First-principles data

amorphous Si$_3$N$_4$ with surface densities of 4.3 NH$_2$ and 4.3 NH per nm², reaction Mo(PhEt)2 → Mo(PhEt)* + PhEt (Mo(PhEt)2 = bis(ethylbenzene)molybdenum) at a full inhibitor layer of butanal (bound by butanal → C4H8O*; 0.9 per nm²), 1.16 nm² supercell, gas pressure 10 Pa by transition-state theory on rev-vdW-DF2//r2SCAN+rVV10 (remark: not checked against measurements; crowded by its periodic images; from a constrained structure, not a true saddle; its edge-sharing tetrahedra may be unusually reactive; one patch of a glass that a learned potential made; the separated products may be too high; the slab has a lower form; with estimated vibrations) -> log10 of the net rate per site in s⁻¹, ignoring competing reactions (150 °C) -13.8, log10 of the net rate per site in s⁻¹, ignoring competing reactions (250 °C) -10.6, log10 of the net rate per site in s⁻¹, ignoring competing reactions (350 °C) -8.9
bare Ru(0001), reaction HfI4 → HfI3* + I* at a full inhibitor layer of butanal (bound by butanal → C4H7O* + ½ H2; 3.8 per nm²), 1.57 nm² cell, gas at 10 Pa by transition-state theory on optB88-vdW//r2SCAN+rVV10 (remark: not checked against measurements; from a constrained structure, not a true saddle; the inhibitors move aside, over an unknown barrier; the rate leaves out the wait in a deeper state, so may be far too fast; the top may be a constrained point on the way into the layer; with estimated vibrations) -> Arrhenius activation energy of the reaction from the adsorbed state (250 °C) 0.23 eV, log10 of the rate constant of the reaction from the adsorbed state in s⁻¹ (250 °C) 9.8, log10 of the reverse rate constant in s⁻¹ (250 °C) -6.1, log10 of the reaction probability per collision (250 °C) -1.9
low-density non-crystalline InGaZnO$_4$ (mass density 5.53 g/cm³), In atom (bonded to 5 O; to 6 O without the defect; 2.29 Å from the defect) at an O vacancy (charge 0; the missing O was bonded to 3 In; nearest metals In at 1.8 Å, In at 2.3 Å, In at 2.3 Å, Ga at 3.6 Å and Zn at 3.6 Å) by HSE06 on r2SCAN geometries (remark: such values missed their lab check, which had only other elements; a learned potential made the glass) -> quadrupole coupling C_Q of ¹¹⁵In 175 MHz
gaseous Ni(CO)(CNMe), name: carbonyl(methyl isocyanide)nickel by PBE0-D3(BJ)//ωB97X-D3(BJ) (remark: not checked against measurements; the double hybrid and the other functionals disagree) -> vertical ionization energy 6.48 eV, adiabatic ionization energy 6.35 eV
bare TiN(100), reaction HexSH → C6H13S* + H* (by S-H scission, with the H going to the surface's N; HexSH = hexanethiol), 1.16 nm² cell, gas at 10 Pa by transition-state theory on r2SCAN+rVV10 (remark: this method missed its lab check on sticking probabilities; crowded by its periodic images; the product can fall back, so it assumes a further step that takes 1 s) -> log10 of the net rate per site in s⁻¹, ignoring competing reactions (150 °C) 0.5, log10 of the net rate per site in s⁻¹, ignoring competing reactions (250 °C) -2.0, log10 of the net rate per site in s⁻¹, ignoring competing reactions (350 °C) -4.0, log10 of the net rate per site in s⁻¹, ignoring competing reactions (450 °C) -5.5
PdSi (palladium monosilicide) (Pnma), chlorine displaced off-center from the palladium lattice site by r2SCAN meta-GGA -> relaxation volume (192-site supercell) 12.8 Å³, distance from the defect atom to the nearest Si atom 2.30 Å, displacement of the Cl defect atom from the center of its site 0.89 Å, Bader charge of the Cl defect atom -0.92 e
gas-phase reaction SbH2(nPr) → SbH + C3H8 by CCSD(T)//PBE0-D3(BJ) (remark: not checked against measurements; the products need a change of spin) -> activation enthalpy at 298 K (one step) 178.2 kJ/mol
amorphous HfO$_2$ with 6.7 OH/nm², reaction O-[C8H11O2Si]* + Hf(NMe2)4 → O-Hf(NMe2)3* + [C8H11O2Si]NMe2* (Hf(NMe2)4 = tetrakis(dimethylamido)hafnium) at a full inhibitor layer of trimethoxy(phenyl)silane (bound by SiPh(OMe)3 + H* → SiC8H11O2* + CH4O; 2.5 per nm²), 1.19 nm² supercell, gas pressure 10 Pa by transition-state theory on optB88-vdW//r2SCAN+rVV10 (remark: not checked against measurements; from a constrained structure, not a true saddle; one patch of a glass that a learned potential made; the final products' energy is unknown; with estimated vibrations) -> log10 of the net rate per site in s⁻¹, ignoring competing reactions (150 °C) -51.1, log10 of the net rate per site in s⁻¹, ignoring competing reactions (250 °C) -42.9, log10 of the net rate per site in s⁻¹, ignoring competing reactions (350 °C) -37.2
MoOBr$_4$(ads) on hex. MoSi$_2$(10$\bar{1}$1) (Si-term.) by rev-vdW-DF2 (remark: the surface itself rearranges) -> shortest bond from adsorbate Mo to surface Si 2.51 Å, shortest bond from adsorbate Mo to surface Mo 3.10 Å, shortest bond from adsorbate Br to surface Si 2.39 Å, shortest bond from adsorbate Br to surface Mo 2.64 Å, shortest bond from adsorbate O to surface Si 1.73 Å, longest Mo-Br bond length within the adsorbate 2.68 Å
CH$_2$CH* dissociation into C$_2$H$_2$* and H* on the Si-terminated C49-TiSi$_2$(021) surface (a < c < b) by r2SCAN+rVV10//rev-vdW-DF2 (remark: not checked against measurements) -> reaction energy (each species adsorbed separately) 0.08 eV
the gas-phase dissociative electron attachment e⁻ + Ge(O)H2 → GeH2 + O⁻ by PBE0-D3(BJ)//ωB97X-D3(BJ) (remark: not checked against measurements) -> thermochemical threshold energy at 0 K 3.07 eV
methylated amorphous SiO2 (a model of SiOCH), with 2.8 Si-CH3 and 1.4 OH per nm², reaction O-H* + Ru(tmm)(CO)3 → O-Ru(CO)3(tmm·H)* (Ru(tmm)(CO)3 = tricarbonyl(trimethylenemethane)ruthenium), 1.45 nm² cell by rev-vdW-DF2//r2SCAN+rVV10 (remark: not checked against measurements; one patch of a glass that a learned potential made; the slab may have a lower form) -> reaction energy (from the separated reactants to the adsorbed products) -0.70 eV
gas-phase dissociation PH2(NEt2) → PH(NEt2) + H by r2SCAN-D4//ωB97X-D3(BJ) (remark: not checked against measurements) -> bond dissociation energy at 0 K 2.94 eV
gaseous MoO2Cl(OMe)⁻, doublet, anion of: chloro(methoxo)dioxomolybdenum by ωB97X-D3(BJ) -> shortest Mo-O distance (center to ligand) 1.709 Å, longest Mo-O distance (center to ligand) 1.948 Å, Mo-Cl distance 2.376 Å, smallest Cl-Mo-O angle 94 degrees, largest Cl-Mo-O angle 112 degrees, smallest O-Mo-O angle 110 degrees
dissociation of gaseous InF$_2$Br⁺ into InFBr and F⁺ by ωB97M-V//ωB97X-D3(BJ) (remark: not checked against measurements) -> dissociation energy at 0 K 10.89 eV
Si(100)-(2×1), with one F on each dimer atom, etch step (*Si)2CF2 + F2(g) → (*Si)CF3 + *SiF (F2 breaking the C-Si back bond; once the site has reacted with 1 F2; C in place of the reacting Si atom), 1.18 nm² cell by r2SCAN+rVV10 -> length of the new C-F bond in the product 1.37 Å, length of the new Si-F bond in the product 1.63 Å